m-HfO2, complex formed by Cu in an interstitial position and a substitutional Ba impurity at the Hf site, net charge +1, spin quantum number 1, approx. C1 local symmetry | HSE | spin population summed over all Ba atoms 0.02 electrons | spin population summed over all Cu atoms 0.64 electrons | spin population summed over all Hf atoms -0.04 electrons | spin population summed over all O atoms 1.38 electrons